According to r2SCAN+U, LiWF6 [P-1] has a magnetic polarization J of 0.11 T.
According to DFT-r2SCAN, AcCu2Al [R-3m] has a Fermi-level density of states of 0.58 per eV per atom.
At the DFT-r2SCAN level, ZrPdPt2 [P4/mmm] shows a stiffness coefficient c11 of 331 GPa, a stiffness coefficient c12 of 160 GPa, a stiffness coefficient c13 of 172 GPa, a stiffness coefficient c33 of 338 GPa, a stiffness coefficient c44 of 125 GPa and a stiffness coefficient c66 of 114 GPa.
At the r2SCAN+rVV10 level, RbLiZrSe3 [P2_1/m] shows a V/N of 26.9 A^3/atom.
At the r2SCAN+rVV10 level, the Mössbauer signal from 193Ir nuclei in GeIrS3 [P2_1/m] shows an isomer shift (IS) at the Ir site relative to Ir metal of -0.58 mm/s.
At the r2SCAN+rVV10 level, HgNpCl3 [P-1] shows a largest spin magnetic moment in an atom-centered sphere of 3.65 μ_B.
At the DFT-r2SCAN level, RhIr3ZnB3 [Pmmm] (remark: metallic, and in good metals electrons carry most of the heat) shows a bulk-to-shear modulus ratio of 2.96, a compressional wave velocity of 5.19 km s⁻¹, a shear wave velocity of 2.50 km s⁻¹, a mean sound speed of 2.81 km s⁻¹, a θ_Debye of 372 K and a κ_min of 1.1 W/(m K).
At the DFT-r2SCAN level, Sc3RhGa12 [P4/mmm] shows a mean atoms-in-molecules (AIM) charge on Sc of 1.41 e, a mean atoms-in-molecules (AIM) charge on Rh of -0.74 e and a mean atoms-in-molecules (AIM) charge on Ga of -0.29 e.
According to DFT-r2SCAN, Sc2Rh5Ir [Pbam] has an imaginary part of the interband dielectric function at 3 eV of 13 and an imaginary part of the interband dielectric function at 5 eV of 9.8.
According to r2SCAN+rVV10, RbLiSnSe3 [P2_1/m] has an E_hull of 34 meV atom⁻¹, a cohesive energy of 3.32 eV per atom, a theoretical density of 4.55 g/cm^3 and a formation energy with SOC of -0.976 eV per atom.
According to DFT-r2SCAN, Zr2InC MAX phase [P6_3/mmc] has an optical dielectric constant (real part, 633 nm) of 5.6 and an imaginary part of the dielectric constant at a wavelength of 633 nm of 18.
According to DFT-r2SCAN, BaCuAg [P-6m2] has an imaginary part of the interband dielectric function at 0.5 eV of 24, an imaginary part of the interband dielectric function at 0.75 eV of 27, an imaginary part of the interband dielectric function at 1 eV of 18, an imaginary part of the interband dielectric function at 1.25 eV of 17, an imaginary part of the interband dielectric function at 1.5 eV of 22 and an imaginary part of the interband dielectric function at 2 eV of 12.
According to DFT-r2SCAN, Ti6GaAl [P-6m2] has a R(450 nm) of 56 %, a R(550 nm) of 57 %, a R(633 nm) of 54 % and a R(650 nm) of 53 %.
At the r2SCAN shifted to the HSE06 gap level, CrVO4-type InPO4 shows a refractive index at 589 nm for light polarized along a of 1.70, an index of refraction along b at a wavelength of 589 nm of 1.72 and a refractive index for 589 nm light polarised parallel to the c-axis of 1.74. When it is measured, the refractive index is 1.608 (orthorhombic, least principal value) and the refractive index is 1.623 (orthorhombic, greatest principal value).
According to r2SCAN+U shifted to the HSE06 gap, ludwigite-type Ni5SnO4(BO3)2 [Pnma] has a photon energy at which the direct absorption coefficient reaches 1 μm⁻¹ of 4.76 eV, a calculated absorption onset energy minus bandgap of 0.43 eV, a photon energy at which the direct absorption coefficient reaches 10 μm⁻¹ of 5.17 eV, an α_dir(589 nm) of 0.00 per μm and a η_max of an ideal 0.5 μm thick solar cell (direct transitions only) of 0.0 %.
According to DFT-HSE06, Li5Fe3Sn2O10 [P-1] has a calculated band-gap energy of 1.65 eV.